First-principles data

formula  space group  case  method  remark  ∫(ρ↑ − ρ↓) dV over the atom's Voronoi cell [electrons]
monoclinic HfO2  -  C_O–Mg_Hf pair, charge -1, spin 1/2, on the O site with 3 Hf at a mean 2.08 Å, about C1 symmetry, nucleus: Hf with 7 O at 2.03 to 2.23 Å, 3.08 Å from the atom with the most spin  DD-PBE0 on HSE06 geometries  this charge is never the stable one  0.014
4H-SiC  -  Mg_Si–O_i pair, 4H polytype, charge -1, spin 1/2, on the quasi-cubic site of Si, about Cs symmetry, nucleus: Si with 1 O at 1.63 Å and 3 C at 1.84 to 1.85 Å, 2.63 Å from the atom with the most spin  PBEsol on HSE06 geometries  -  0.015
A-La2O3  -  Cu_La center, charge -1, spin 1/2, about Cs symmetry, nucleus: La with 7 O at 2.34 to 2.94 Å, 5.01 Å from the atom with the most spin  PBEsol on HSE06 geometries  -  0.006
ordered Hf0.5Zr0.5O2  #7  S_O center, polar orthorhombic phase, Hf and Zr in alternate (001) planes, charge -1, spin 1/2, on the O site with 1 Hf and 2 Zr at a mean 2.11 Å, about C1 symmetry, nucleus: Zr with 7 O at 2.09 to 2.22 Å, 3.19 Å from the atom with the most spin  DD-PBE0 on HSE06 geometries  -  0.175
c-Si  -  Au_Si–Ga_Si pair, charge 0, spin 1, about C3v symmetry, nucleus: Si with 4 Si at 2.36 to 2.37 Å, 5.82 Å from the atom with the most spin, mean of 3 alike  PBEsol on HSE06 geometries  the ground state is unsure  0.019